Calculated properties

At the HISS level, a film with its surfaces parallel to the (010) planes of Sr2FeTaO6 (approximately 11 Å thick, with S on the outermost O sites) (remark: doubtful: the result may owe much to the strain of another method's geometry) shows an ionisation energy of 7.34 eV. At the HSE06 level, the (11-20) face of GaAlSe3 (R3c, #161) (6.4 Å thick layer) (remark: doubtful: the cells may differ in a second way, such as a distortion that only some of them made, so their differences needn't come from the stated change) shows an electron affinity of 4.56 eV. At the r2SCAN+SOC level, a neutral platinum self-interstitial (Pt_i) in Sr4PtAg (P4/mmm, #123) (24-atom host supercell) shows a density of electronic states g(E) within roughly 0.4 eV on either side of the Fermi level of 0.576 states/eV per atom. According to N12, the (110) surface of Ta4WMo (P4/mmm) (4.5 Å film) (remark: doubtful) has a density of electronic states g(E) within roughly 0.2 eV on either side of the Fermi level of 1.297 states/eV per atom. According to LAK, the (11-20) face of MgCdSe2 (R-3m, #166) (7.9 Å thick layer) has an ionisation energy of 5.37 eV. At the optB86b-vdW level, AgAuCu2In8 (I4/mmm, #139) shows a density of electronic states g(E) within roughly 0.4 eV on either side of the Fermi level of 0.360 states/eV per atom. According to TM, indium-site gallium (GaIn) (4-fold site) in InBr2 (Pnna, #52) (1 of 16 replaced) (remark: doubtful: it includes the strain energy of another functional's geometry) has a substitution energy E_sub of -0.14 eV. According to PBEsol, HfTiPt3Ni3 (Fmmm, #69) has a volume of 13.6 Å^3/atom. According to vdW-DF3-opt1, a neutral strontium-on-barium antisite defect (SrBa) in Ba6Sr2Pd (Fm-3m, #225) (36-site supercell, all Δμ = 0 relative to the elemental phases) (remark: doubtful: it includes the strain energy of another functional's geometry) has an E_f of 0.03 eV. According to HSE06, a neutral missing vanadium atom (Va_V) (site 5 of 9) in V9S8 (P1, #1) (34-atom host supercell) (remark: doubtful: the average over energy may be far from the value at the Fermi level itself, and can even change the other way) has a density of electronic states g(E) within roughly 0.4 eV on either side of the Fermi level of 0.399 states/eV per atom. According to r2SCAN+D4+SOC, the (110) face of Rb3BAs2 (C2/c, #15) (6.5 Å thick layer) (remark: doubtful: it includes the strain energy of another functional's geometry) has an E_surf of 0.26 J/m². According to SCAN+rVV10, NbMoWSSe5 (Cm) (remark: doubtful: it includes the strain energy of another functional's geometry) has an energy of mixing ΔE_mix (reference states: NbMo2SSe5 and NbW2SSe5, both in space group Cm) of -1.264 meV atom⁻¹.